First-principles data

- WMo₂Si₆ (space group C222, #21): PBEsol bulk modulus B_0 226 GPa
- Mg₃S₂Te (space group P3m1, #156): r²SCAN bulk modulus B_0 49 GPa